Calculated properties

## RbNbO3 in its defect-pyrochlore form, stress-free, space group Cc
r2SCAN+rVV10 results
remark: not checked against measurements; the defect-pyrochlore cell's phonons weren't tested
mean distance between rubidium and its coordinating neighbours: 2.777 Å
effective CN of Rb atoms: 6
mean distance between niobium and its coordinating neighbours: 1.982 Å
effective CN of Nb atoms: 5.7